Computed values

DFT-r2SCAN run on Au (gold) in #225, pure shear stress on the (001) plane in the [110] direction (remark: past the first instability in r2SCAN) finished: strain energy (at 10.5% shear strain) = 11.5 meV/atom, strain energy (at 12.2% shear strain) = 14.7 meV/atom, strain energy (at 14% shear strain) = 17.9 meV/atom, strain energy (at 15.8% shear strain) = 21.1 meV/atom, strain energy (at 17.5% shear strain) = 24.2 meV/atom
DFT-r2SCAN run on AlN (aluminum nitride) in #186, ordered alloy formed by replacing 1 out of every 4 Al atoms with Ga, WZ structure, P3m1 Al3GaN4 cell, charge state q = 0, Ga substituted on whole (0001) planes, tension ∥ [0001], other σ_ij = 0 finished: strain energy (at 15% tensile strain) = 238.3 meV/atom, strain energy (at 16.2% tensile strain) = 270.8 meV/atom, strain energy (at 17.5% tensile strain) = 302.5 meV/atom
DFT-r2SCAN run on CoSi2 in Fm-3m, fluorite-type structure, in shear on (001) along [110], other stresses relaxed (remark: the structure may change to another form before the highest stress; past the first instability in r2SCAN) finished: strain energy (at 31.5% shear strain) = 320.2 meV/atom, strain energy (at 35% shear strain) = 396.0 meV/atom, strain energy (at 38.5% shear strain) = 476.0 meV/atom, strain energy (at 40.2% shear strain) = 515.3 meV/atom, strain energy (at 42% shear strain) = 610.9 meV/atom
DFT-r2SCAN run on Si in Fd-3m, ordered alloy with Mg on 1 of 16 Si sites, neutral Si15Mg cell of symmetry F-43m, in tension along [111], other stresses relaxed finished: strain energy (at 15% tensile strain) = 148.4 meV/atom, strain energy (at 17.5% tensile strain) = 195.6 meV/atom, strain energy (at 20% tensile strain) = 243.0 meV/atom
DFT-r2SCAN run on GaAs (gallium(III) arsenide) in #216, tensile axis ∥ [211], all other σ_ij = 0 finished: strain energy (at 15% tensile strain) = 157.0 meV/atom, strain energy (at 17.5% tensile strain) = 201.7 meV/atom, strain energy (at 20% tensile strain) = 246.5 meV/atom, strain energy (at 22.5% tensile strain) = 287.9 meV/atom
DFT-r2SCAN run on Ga2O3 in C2/m, β-gallia-type structure, axes b < c < a, β = 104°, in compression along [100], other stresses relaxed finished: strain energy (at 10% compressive strain) = 42.7 meV/atom, strain energy (at 12% compressive strain) = 55.3 meV/atom
DFT-r2SCAN run on HfO2 (hafnia) in #14, baddeleyite, a < b < c, β = 100°, uniaxial strain perpendicular to (001), transverse lattice vectors fixed finished: strain energy (at 9% tensile strain) = 55.4 meV/atom
DFT-r2SCAN run on Ta (tantalum metal) in #229, tensile axis ∥ [110], all other σ_ij = 0 finished: strain energy (at 1% tensile strain) = 1.0 meV/atom, strain energy (at 2.5% tensile strain) = 6.4 meV/atom, strain energy (at 5% tensile strain) = 24.7 meV/atom, strain energy (at 7.5% tensile strain) = 52.2 meV/atom
DFT-r2SCAN run on SiO2 (silicon dioxide) in #152, alpha-quartz, compressed in the [2-1-10] direction with the remaining stresses relaxed to zero finished: strain energy (at 12% compressive strain) = 50.0 meV/atom, strain energy (at 14% compressive strain) = 69.0 meV/atom, strain energy (at 16% compressive strain) = 90.6 meV/atom, strain energy (at 18% compressive strain) = 113.9 meV/atom, strain energy (at 19% compressive strain) = 125.7 meV/atom, strain energy (at 20% compressive strain) = 137.1 meV/atom
DFT-r2SCAN run on Mo (molybdenum) in #229, uniaxial strain ⊥ (111), zero transverse strain finished: strain energy (at 1.2% tensile strain) = 2.7 meV/atom, strain energy (at 3% tensile strain) = 16.4 meV/atom, strain energy (at 6% tensile strain) = 61.6 meV/atom, strain energy (at 9% tensile strain) = 129.2 meV/atom, strain energy (at 12% tensile strain) = 214.0 meV/atom
DFT-r2SCAN run on RuAl in Pm-3m, in tension along [110], other stresses relaxed (remark: run without spin, though a magnetic state lies lower at the highest stress) finished: strain energy (at 1% tensile strain) = 1.2 meV/atom, strain energy (at 2.5% tensile strain) = 7.5 meV/atom, strain energy (at 5% tensile strain) = 28.8 meV/atom, strain energy (at 7.5% tensile strain) = 62.1 meV/atom, strain energy (at 10% tensile strain) = 105.6 meV/atom, strain energy (at 12.5% tensile strain) = 158.0 meV/atom
DFT-r2SCAN run on InP (indium(III) phosphide) in #216, tensile axis ∥ [100], all other σ_ij = 0 finished: strain energy (at 1% tensile strain) = 0.5 meV/atom, strain energy (at 2.5% tensile strain) = 3.1 meV/atom, strain energy (at 5% tensile strain) = 12.7 meV/atom, strain energy (at 7.5% tensile strain) = 29.1 meV/atom, strain energy (at 10% tensile strain) = 52.5 meV/atom, strain energy (at 12.5% tensile strain) = 83.0 meV/atom
DFT-r2SCAN run on Ge (germanium) in #227, compressive loading in the [111] direction, uniaxial stress state finished: strain energy (at 0.8% compressive strain) = 0.7 meV/atom, strain energy (at 2% compressive strain) = 4.3 meV/atom, strain energy (at 4% compressive strain) = 17.9 meV/atom, strain energy (at 6% compressive strain) = 41.0 meV/atom, strain energy (at 8% compressive strain) = 73.4 meV/atom, strain energy (at 10% compressive strain) = 115.2 meV/atom
DFT-r2SCAN run on Si3N4 in P63/m, β-Si3N4-type structure, in tension along [0001], other stresses relaxed finished: strain energy (at 15% tensile strain) = 284.7 meV/atom, strain energy (at 17.5% tensile strain) = 366.0 meV/atom, strain energy (at 20% tensile strain) = 450.9 meV/atom, strain energy (at 22.5% tensile strain) = 537.1 meV/atom, strain energy (at 25% tensile strain) = 622.5 meV/atom, strain energy (at 26.2% tensile strain) = 663.7 meV/atom
DFT-r2SCAN run on WSi2 (tungsten disilicide) in #139, C11b structure, equibiaxial tension in the (100) plane, out-of-plane stress relaxed (remark: past the first instability in r2SCAN) finished: strain energy (at 10% biaxial strain) = 346.0 meV/atom, strain energy (at 11.4% biaxial strain) = 426.4 meV/atom, strain energy (at 12% biaxial strain) = 460.5 meV/atom, strain energy (at 13% biaxial strain) = 517.3 meV/atom, strain energy (at 14% biaxial strain) = 569.4 meV/atom
DFT-r2SCAN run on GaN (gallium(III) nitride) in #186, WZ, (10-11)[-12-10] shear loading, other σ_ij = 0 finished: strain energy (at 1.4% shear strain) = 0.8 meV/atom, strain energy (at 3.5% shear strain) = 4.7 meV/atom, strain energy (at 7% shear strain) = 19.0 meV/atom, strain energy (at 10.5% shear strain) = 42.4 meV/atom, strain energy (at 14% shear strain) = 74.6 meV/atom, strain energy (at 17.5% shear strain) = 114.9 meV/atom
DFT-r2SCAN run on C (carbon) in #227, uniaxial strain ⊥ (100), zero transverse strain (remark: past the first instability in r2SCAN) finished: strain energy (at 33% tensile strain) = 1569.1 meV/atom, strain energy (at 36% tensile strain) = 1812.7 meV/atom, strain energy (at 39% tensile strain) = 2060.6 meV/atom, strain energy (at 42% tensile strain) = 2307.4 meV/atom, strain energy (at 45% tensile strain) = 2549.0 meV/atom
DFT-r2SCAN run on TiSi2 in Fddd, C54 structure, axes b < a < c, in biaxial tension in (010), equal strains in the plane, free along its normal (remark: past the first instability in r2SCAN) finished: strain energy (at 10% biaxial strain) = 237.8 meV/atom, strain energy (at 12% biaxial strain) = 313.5 meV/atom, strain energy (at 14% biaxial strain) = 391.6 meV/atom, strain energy (at 16% biaxial strain) = 471.3 meV/atom, strain energy (at 18% biaxial strain) = 551.4 meV/atom, strain energy (at 20% biaxial strain) = 631.2 meV/atom
DFT-r2SCAN run on MoSi2 (molybdenum disilicide) in #139, C11b structure, equibiaxial tension in the (100) plane, out-of-plane stress relaxed (remark: past the first instability in r2SCAN) finished: strain energy (at 10% biaxial strain) = 326.4 meV/atom, strain energy (at 12% biaxial strain) = 436.9 meV/atom, strain energy (at 13% biaxial strain) = 492.9 meV/atom, strain energy (at 13.5% biaxial strain) = 520.7 meV/atom, strain energy (at 14% biaxial strain) = 547.8 meV/atom
DFT-r2SCAN run on CaF2 (calcium fluoride) in #225, fluorite phase, (001)[100] shear deformation with the remaining strain components free to relax finished: strain energy (at 21% shear strain) = 64.9 meV/atom
DFT-r2SCAN run on BN (boron nitride) in #216, tensile axis ∥ [111], all other σ_ij = 0 finished: strain energy (at 10% tensile strain) = 132.4 meV/atom, strain energy (at 10.6% tensile strain) = 144.8 meV/atom, strain energy (at 11.2% tensile strain) = 156.6 meV/atom, strain energy (at 12.5% tensile strain) = 176.3 meV/atom
DFT-r2SCAN run on SiC (silicon carbide) in #186, 4H polytype, [2-1-10] uniaxial compression, all other stress components zero (remark: past the first instability in r2SCAN) finished: strain energy (at 18% compressive strain) = 748.9 meV/atom, strain energy (at 20% compressive strain) = 950.0 meV/atom, strain energy (at 21% compressive strain) = 1053.3 meV/atom, strain energy (at 22% compressive strain) = 1150.8 meV/atom
DFT-r2SCAN run on Cu in Fm-3m, in tension along [100], other stresses relaxed finished: strain energy (at 1% tensile strain) = 0.3 meV/atom, strain energy (at 2.5% tensile strain) = 1.9 meV/atom, strain energy (at 5% tensile strain) = 8.2 meV/atom, strain energy (at 7.5% tensile strain) = 18.9 meV/atom
DFT-r2SCAN run on NiSi in Pnma, MnP-type structure, axes b < a < c, in biaxial tension in (001), equal strains in the plane, free along its normal finished: strain energy (at 0.8% biaxial strain) = 1.6 meV/atom, strain energy (at 2% biaxial strain) = 9.4 meV/atom, strain energy (at 4% biaxial strain) = 34.4 meV/atom, strain energy (at 6% biaxial strain) = 69.7 meV/atom, strain energy (at 8% biaxial strain) = 110.1 meV/atom, strain energy (at 9% biaxial strain) = 132.5 meV/atom